- an N dangling bond (backed by three Ga) with added H near the interface of Al2SiO5 on GaN(0001), 1.2 Å into the GaN from interface 2, the N face, (000-1), of GaN against Al2SiO5: DFT-HSE06 (remark: one site in one model; a lower structure may be missing; not checked against measurements) binding energy (positive if bound) relative to interstitial H 5.1 Å into the GaN (Fermi level at the VBM of GaN) 2.14 eV, binding energy (positive if bound) relative to interstitial H 5.1 Å into the GaN (Fermi level at mid-gap of GaN) 3.56 eV, binding energy (positive if bound) relative to interstitial H 5.1 Å into the GaN (Fermi level at the CBM of GaN) 2.72 eV
- N dangling bond (backed by three Ga) with added H near the interface of Al2O3 on GaN(0001), 1.3 Å deep in GaN, interface 2, N-face (000-1) GaN/Al$_{2}$O$_{3}$: DFT-r2SCAN (remark: one site in one model; a lower structure may be missing; not checked against measurements) binding energy (positive if bound) relative to interstitial H 5.1 Å into the GaN (Fermi level at the VBM of GaN) 2.27 eV, binding energy (positive if bound) relative to interstitial H 5.1 Å into the GaN (Fermi level at mid-gap of GaN) 3.23 eV, binding energy (positive if bound) relative to interstitial H 5.1 Å into the GaN (Fermi level at the CBM of GaN) 3.01 eV